DFT results

According to RPBE ΔSCF on r²SCAN+rVV10 geometries, a surface Ru atom (bonded to O and 9 Ru, and to 2 C of the adsorbate; 1.1 Å below the adsorbate-free surface's top heavy atom) beside intact adsorbed C2H2 on Ru(0001)-(2×2) with 0.25 ML of O in hcp sites (surface concentration Γ = 0.99 nm⁻²) has a Ru 3d5/2 core-level binding energy (CLBE, Fermi-level reference, aligned to one measured peak) of 280.29 eV and a binding energy offset of the ruthenium 3d5/2 photoemission peak from the substrate's own peak of 0.30 eV.